Computed values

ωB97X-D3(BJ) gives gaseous NbCl4(OiPr)⁻ (doublet, anion of: tetrachloro(isopropoxo)niobium) a maximum Hirshfeld spin population on a single Cl atom of 0.06 and a Hirshfeld spin on the isopropoxo ligand of -0.01.
ωB97X-D3(BJ) gives gaseous TaCl3(OiPr)2⁻ (doublet, anion of: trichlorodiisopropoxotantalum) a maximum Hirshfeld spin population on a single Cl atom of 0.07 and a Hirshfeld spin population on each isopropoxo ligand of 0.01.